Simulation summary

| crystal | symmetry | system | experiment | theory | remark | result |
|---|---|---|---|---|---|---|
| rock salt BaS | - | - | - | PW91 | - | hole eff. mass (directional harmonic avg.) 0.597 m0 |
| delafossite CuInO2 | R-3m, no. 166 | - | - | DFT (LDA) | doubtful | hole eff. mass (directional harmonic avg.) 3.081 m0 |
| antifluorite Li2Se | Fm-3m, no. 225 | under uniaxial strain of -1.6% in the [001] direction | - | DFT-r2SCAN | - | hole eff. mass (directional harmonic avg.) 0.604 m0; E(ε) − E(0) 0.939 meV/atom; uniaxial stress σ (positive in tension) -1.017 GPa |
| AlBPSb | P3m1, no. 156 | pressurized to 9 GPa | - | DFT-PBEsol | - | hole eff. mass (directional harmonic avg.) 0.305 m0 |
| GaAlSb2 | P-4m2 | +1.2% biaxial strain in the (001) plane | - | DFT-PBEsol | - | hole eff. mass (directional harmonic avg.) 0.079 m0; VRH shear modulus G 29.91 GPa; aggregate Young's modulus Y (VRH) 74.88 GPa; single-crystal elastic constant C11 94.22 GPa; single-crystal elastic constant C12 20.04 GPa |
| zinc blende ZnSe | - | (001)-plane biaxial strain: +1.5% | unstrained ZnSe (F-43m): hole mass = 0.6 m_e (density-of-states) | mBJ | - | hole eff. mass (directional harmonic avg.) 0.400 m0 |
| HfNiGe | F-43m, no. 216 | (001)-plane biaxial strain: -2.4% | - | DFT-r2SCAN | - | hole eff. mass (directional harmonic avg.) 0.474 m0; E(ε) − E(0) 19.38 meV/atom; avg. in-plane stress (+ = tension) -7.976 GPa |
| PbHCl | P4/nmm | on the lattice of PbFCl | - | DFT-r2SCAN | doubtful | hole eff. mass (directional harmonic avg.) 0.460 m0 |
| GaBAsSb | R3m, no. 160 | - | - | DFT-r2SCAN | - | hole eff. mass (directional harmonic avg.) 0.158 m0 |
| InAlP2 | P-4m2 | +0.8% biaxial strain in the (100) plane | - | DFT-PBE | - | hole eff. mass (directional harmonic avg.) 0.253 m0 |
| TiSiO4 | F-43m, no. 216 | - | - | DFT (LDA) | doubtful | hole eff. mass (directional harmonic avg.) 1.609 m0 |
| LaOCl | P4/nmm | at 3 GPa | - | PBEsol+D3 | doubtful | hole eff. mass (directional harmonic avg.) 1.411 m0 |